compound	system	method	remark	result
breaking of the In-O bond by HF(aq) in indium silicate modeled as the cluster In(OH)2(H2O)-OSi(OH)3	plus 3 explicit H2O, etchant conc. 1 M, route beginning with attachment of the incoming group to the metal	ωB97M-V/C-PCM//B3LYP-D4	this method missed its lab check; includes the metal's uptake of water; the metal may hold too few waters; forms with a further bridge, which can be much lower, were left out	Gibbs energy of the reactant complex relative to the separated reactants (25 °C) -38.1 kJ/mol; Gibbs energy of the first transition state relative to the separated reactants (In-F forms, 25 °C) -26.3 kJ/mol; Gibbs energy of the first intermediate relative to the separated reactants (with the bond whole and a new group other than water on the metal, 25 °C) -67.7 kJ/mol; Gibbs energy of the second transition state relative to the separated reactants (2 H transfers, 25 °C) -39.6 kJ/mol; Gibbs energy of the second intermediate relative to the separated reactants (with the bond whole and a new group other than water on the metal, 25 °C) -51.4 kJ/mol; Gibbs energy of the third transition state relative to the separated reactants (In-O breaks, 25 °C) -31.6 kJ/mol
monoclinic (P21/c) HfO2 with Gd on 6.25% of the cation sites and compensating vacancies on 1.56% of the O sites	stress-free, one quasi-random Hf30Gd2O63 cell	r²SCAN	not checked against measurements	energy relative to the polar Pca21 phase -48.5 meV per formula unit